Relaxed structures from a DFT study of a free-standing (101) film of 6 cation layers cut from polar orthorhombic (Pca21) Hf0.5Zr0.5O2; polar axis c, Hf and Zr in alternate planes, bare

They can include metastable forms, forms that only their symmetry keeps from distorting, and reference structures, such as a clean host or a free molecule. Many lattices were held, and may come from another functional. Learned potentials proposed many of the starting structures, and made any amorphous part.

A film (6 Hf, 24 O and 6 Zr atoms), relaxed in r2SCAN+rVV10:
36
Lattice="5.0387 0 0 0 7.3042 0 0 0 24.3" pbc="T T F"
O 2.056 5.825 7.001
O 4.601 2.953 7.26
Hf 1.169 0.073 7.847
O 1.996 1.979 7.825
Zr 1.078 4.15 7.758
O 4.824 5.739 7.894
Zr 3.696 2.361 8.929
O 4.587 0.561 9.028
O 2.499 4.208 9.306
O 2.123 7.052 9.545
Hf 3.819 5.834 9.612
O 0.009 3.922 9.704
O 2.84 2.159 10.957
Hf 1.489 3.736 11.232
O 4.972 6.245 11.195
O 0.386 1.911 11.427
Zr 1.503 0.239 11.508
O 2.557 5.489 11.603
O 0.021 4.073 12.737
Hf 4.012 2.066 12.838
O 2.909 0.388 12.926
Zr 4.015 5.852 13.131
O 2.431 3.337 13.173
O 0.321 0.15 13.428
O 2.532 5.696 14.686
O 4.579 2.503 14.794
Zr 1.269 3.703 14.778
O 5.022 5.378 15.057
O 2.009 1.701 15.382
Hf 1.162 7.194 15.438
O 4.512 0.243 16.523
Zr 3.668 2.186 16.549
O 2.299 3.862 16.479
Hf 3.574 5.455 16.56
O 2.089 6.648 17.111
O 4.585 3.76 17.299
